Computed values

zinc-blende CdTe [F-43m], Os on Cd's site, net spin 0 μB at charge +2 and 1 μB at charge +1; r2SCAN (remark: this method missed its lab check); (+/2+) charge transition level above the VBM 0.33 eV; (+/2+) charge transition level below the CBM 0.84 eV
scission of Si3H8* into SiH3SiH2* and SiH3* on Si-terminated WSi2 (112) in its tetragonal form, precovered with 8.0 Cl atoms per nm², A = 1.24 nm²; optB88-vdW//rev-vdW-DF2 (remark: the same calculation in rev-vdW-DF2 missed its lab check on clean surfaces' barriers; the surface itself rearranges; the layer rearranges into a lower form than its reference; the layer has a lower arrangement that the search missed; counts from the reactant's rearranged layer; the top may be too high, as its layer is in a higher form than the reactant's; may include a further rebuilding of the surface); energy barrier for the surface reaction from the adsorbed initial state 2.24 eV
fluorinated (010)-oriented beta-phase Ga2O3, fluorine areal density 11.6×10¹⁴ cm⁻², ligand transfer F* + Zn(CH3)2 → CH3* + ZnF(CH3), which hands CH3 to a top Ga atom (originally bonded to 3 F and 2 O), cell area 1.37 nm²; HSE06-D3(BJ)//r²SCAN+rVV10 (remark: not checked against measurements; the surface is metastable, as it has a lower form); energy of reaction from the isolated reactants to the adsorbed products, without desorption -1.73 eV; energy change of reaction at infinite separation of reactants and products, using the lowest-energy form of the surface found -0.38 eV
α-cristobalite SiO2(101) with 4.9 OCH3 per nm² and adsorbed ZrCl4, coverage 0.61 × 10¹⁴ cm⁻², molecular state; HSE06-D3//r²SCAN+rVV10 (remark: not checked against measurements; distant slab atoms move, so it may depend on the cell's size); energy of adsorption, negative when adsorption is favorable -1.06 eV